First-principles data

At the r2SCAN0+SOC level, MgBi2O4 in C2/m (at 6 GPa) shows a calculated band-gap energy of 3.79 eV.